{"compound": "tetragonal Y3Co2Al5", "space_group": "#127", "method": "r2SCAN", "nearest neighbours (Co–Al) [Å]": 2.54, "nearest neighbours (Y–Co) [Å]": 2.81, "nearest neighbours (Y–Al) [Å]": 3.07}
{"compound": "CaNb2O6", "space_group": "C2/m", "method": "r2SCAN", "nearest neighbours (Nb–O) [Å]": 1.81, "nearest neighbours (Ca–O) [Å]": 2.33}